Computed values

rhombohedral Ni3Se2 in R32, (0001) surface, 19.0 Å film by rVV10 -> density of states within about 0.2 eV of the Fermi level 0.647 states/eV per atom
(110)-oriented RuPu surface in Pm-3m, film thickness 9.4 Å by PBEsol+SOC (remark: doubtful) -> density of states within about 0.2 eV of the Fermi level 2.645 states/eV per atom, largest spin moment on one atom 4.649 μB, largest orbital moment on one atom, in size 2.251 μB
IrRh4 in R-3m, (10-11) surface, 9.3 Å film by DFT-PBEsol -> density of states within about 0.2 eV of the Fermi level 1.370 states/eV per atom
Al<sub>2</sub>GaNiPd<sub>2</sub>Hf<sub>3</sub>, film, in (010) orientation,, ~12 Å thick ({10-10} of the parent hexagonal lattice), outermost Pd replaced by Au by DFT-PBEsol -> density of states within about 0.2 eV of the Fermi level 0.587 states/eV per atom
Ag<sub>2</sub>LaCa<sub>2</sub>Ge<sub>2</sub>, film, in (11-20) orientation,, thickness t ≈ 11 Å (ordered-cell indices), Au substitution at the outermost Ag sites by DFT-r2SCAN -> density of states within about 0.2 eV of the Fermi level 0.467 states/eV per atom
TiTaNbRu3 in P4mm by r2SCAN+SOC -> density of states within about 0.2 eV of the Fermi level 0.723 states/eV per atom
MoTi<sub>4</sub> in I4/m by MS1 -> density of states within about 0.2 eV of the Fermi level 1.513 states/eV per atom
(11-20)-oriented Mo<sub>2</sub>NbTiN<sub>4</sub> surface in P-6m2, film thickness 5.7 Å by DFT-PBEsol -> density of states within about 0.2 eV of the Fermi level 0.667 states/eV per atom
WZr<sub>2</sub>Ge<sub>2</sub> in P4/mbm by WC -> density of states within about 0.2 eV of the Fermi level 0.312 states/eV per atom
(010)-oriented Ga<sub>2</sub>PdY surface in Cmcm, film thickness 10.0 Å by vdW-DF2 -> density of states within about 0.2 eV of the Fermi level 0.529 states/eV per atom
(10-10)-oriented AlCu<sub>4</sub> surface in P-3m1, film thickness 9.1 Å by DFT-r2SCAN -> density of states within about 0.2 eV of the Fermi level 0.309 states/eV per atom
(110)-oriented NbZr<sub>2</sub>CN<sub>2</sub> surface in I4/mmm, film thickness 9.0 Å by DFT (LDA) -> density of states within about 0.2 eV of the Fermi level 0.382 states/eV per atom
(010)-oriented BiAuPtBaSb surface in P2<sub>1</sub>/m, film thickness 9.6 Å by r2SCAN+SOC -> density of states within about 0.2 eV of the Fermi level 0.412 states/eV per atom
BaIrIn2 in R3m, (11-20) surface, 9.3 Å film by DFT-HSE06 -> density of states within about 0.2 eV of the Fermi level 0.662 states/eV per atom
(010)-oriented PdIrLa<sub>2</sub> surface in P2<sub>1</sub>/m, film thickness 4.4 Å by DFT-r2SCAN -> density of states within about 0.2 eV of the Fermi level 0.668 states/eV per atom
Ag<sub>2</sub>RhSr<sub>4</sub>, film, in (110) orientation,, thickness t ≈ 13 Å (ordered-cell indices), Ca substitution at the outermost Sr sites by DFT-HSE06 -> density of states within about 0.2 eV of the Fermi level 0.554 states/eV per atom
GaHf<sub>6</sub>P<sub>2</sub> in P-62m by optB88-vdW -> density of states within about 0.2 eV of the Fermi level 0.269 states/eV per atom
CmAs, (001) film, about 12 Å thick, with Sn for the outermost Cm by DFT-r2SCAN -> density of states within about 0.2 eV of the Fermi level 0.206 states/eV per atom, spin polarisation near the Fermi level 29.34 %, largest spin moment on one atom 6.546 μB
Ti5As2S in Pbam, (010) surface, 15.1 Å film by DFT-r2SCAN -> density of states within about 0.2 eV of the Fermi level 0.704 states/eV per atom
(110)-oriented InCu<sub>8</sub> surface in I4/mmm, film thickness 11.0 Å by HISS -> density of states within about 0.2 eV of the Fermi level 0.234 states/eV per atom
InAuMg in F-43m by DFT-r2SCAN -> density of states within about 0.2 eV of the Fermi level 0.379 states/eV per atom, mean Fermi velocity 11.13 10⁵ m/s
Sn<sub>2</sub>NiAuBa, film, in (100) orientation,, thickness: approx. 9 Å, indexing: ordered cell by DFT-HSE06 -> density of states within about 0.2 eV of the Fermi level 0.564 states/eV per atom
(110)-oriented AlCuPt surface in F-43m, film thickness 4.1 Å by optB88-vdW -> density of states within about 0.2 eV of the Fermi level 0.393 states/eV per atom
(100)-oriented MnZr<sub>5</sub>Sb<sub>2</sub> surface in I4/mcm, film thickness 11.0 Å by DFT-PBEsol -> density of states within about 0.2 eV of the Fermi level 0.950 states/eV per atom, spin polarisation near the Fermi level 2.56 %, largest spin moment on one atom 0.659 μB
(10-10)-oriented PdScP surface in P-62m, film thickness 5.7 Å by DFT-HSE06 -> density of states within about 0.2 eV of the Fermi level 0.319 states/eV per atom
(110)-oriented Al<sub>5</sub>Ir<sub>4</sub>Ti surface in P4/mmm, film thickness 4.2 Å by DFT-PBEsol -> density of states within about 0.2 eV of the Fermi level 0.816 states/eV per atom
Pt<sub>3</sub>Rh in I4/mmm by DFT-HSE06 -> density of states within about 0.2 eV of the Fermi level 1.323 states/eV per atom, mean Fermi velocity 4.020 10⁵ m/s
(110)-oriented In<sub>2</sub>SbTe surface in P4/mmm, film thickness 12.2 Å by MS-B86bl -> density of states within about 0.2 eV of the Fermi level 0.373 states/eV per atom
(101)-oriented PtCr surface in P4/mmm, film thickness 6.5 Å by DFT-PBEsol (remark: not the ground state; doubtful) -> density of states within about 0.2 eV of the Fermi level 1.205 states/eV per atom, spin polarisation near the Fermi level 8.28 %, largest spin moment on one atom 2.433 μB
FeMn in P-3m1 by DFT-r2SCAN -> density of states within about 0.2 eV of the Fermi level 1.137 states/eV per atom, mean Fermi velocity 3.190 10⁵ m/s
(0001)-oriented SnAu<sub>2</sub>In<sub>2</sub> surface in P-3m1, film thickness 12.8 Å by DFT-PBEsol (remark: doubtful) -> density of states within about 0.2 eV of the Fermi level 0.393 states/eV per atom
(001)-oriented InAg<sub>2</sub> surface in I4<sub>1</sub>/amd, film thickness 12.6 Å by DFT-PBEsol -> density of states within about 0.2 eV of the Fermi level 0.366 states/eV per atom